| compound | symmetry | system | method | remark | result | experimental value |
|---|---|---|---|---|---|---|
| Ta2S3 | P6322, hexagonal | Hf_{Ta} (site 1 of 3), 1 in 24 | TM | doubtful: it includes the strain energy of another functional's geometry | substitution energy -1.13 eV | - |
| VW8Mo4 | R-3m, rhombohedral | (10-11)-oriented surface, 11.4 Å film | HSE06 | - | work function 4.03 eV | - |
| LaNi2SnP | P4/nmm, tetragonal | (100)-oriented surface, 6.4 Å film | HSEsol | - | work function 3.52 eV | - |
| Cs2K2CdP2 | R-3m, rhombohedral | (11-20)-oriented surface, 14.4 Å film | HSE06 | - | electron affinity 1.89 eV | - |
| Co4PdNi3 | C2/m | (010) surface, 6.3 Å film | PBEsol | - | surface energy 2.56 J/m² | - |
| BZO (BaZrO3) | I4/mcm, tetragonal | Y_{Ba}, 1 in 8 | PET-MAD-S 1.6 (machine-learned potential) | - | substitution energy 0.73 eV | - |
| RaHN | I4mm, tetragonal | neutral H_{i}, 24-atom cell, from the pure elements | r2SCAN | - | formation energy 1.56 eV | - |
| CoNi3Ge2Si2 | Amm2, orthorhombic | - | r2SCAN | - | lattice constant a 3.225 Å; lattice constant b 6.302 Å; lattice constant c 9.461 Å | - |
| MgZrSe2 | P63/mmc, hexagonal | - | r²SCAN+D3(BJ)+SOC | doubtful: it includes the strain energy of another functional's geometry | formation energy -1.47 eV per atom | - |
| Mg3RuZn8 | P3m1, trigonal | Sn_{Mg} (next to 1 Mg, 3 Ru and 12 Zn), 1 in 9 | PBEsol | - | substitution energy 0.94 eV | - |
| γ-iron disilicide | - | (110)-oriented surface, 7.6 Å film | WC | doubtful: it includes the strain energy of another functional's geometry | surface energy 1.69 J/m² | - |
| Hf8C4N3 | C2/m, monoclinic | neutral O_{i}, 30-atom cell | r2SCAN | - | largest shift of a host atom 0.030 Å | - |
| Pt9Zn2Sn | P4/mmm, tetragonal | Ag_{Pt} (site 2 of 4), 1 in 18 | HSE06 | - | density of states within about 0.4 eV of the Fermi level 0.509 states/eV per atom | - |
| Cd2Sn2PSb3 | C2, monoclinic | In_{Sn}, 1 in 8 | MS1 | doubtful: it includes the strain energy of another functional's geometry | substitution energy 0.06 eV | - |
| Mg6MnFeO8 | P4/mmm | N substituting for O (next to 6 Mg), 1 in 16 | r²SCAN+rVV10 | - | density of states within about 0.4 eV of the Fermi level 0.088 states/eV per atom; spin polarisation near the Fermi level 99.39 %; net spin moment of the cell 1 μB; largest spin moment on one atom 4.223 μB | - |
| cobalt metal (Co) | P6/mmm, hexagonal | (0001)-oriented surface, 11.2 Å film | r2SCAN | - | calculated band gap 0.00 eV | bulk Co (P63/mmc): band gap = 0 eV (a metal, no gap) |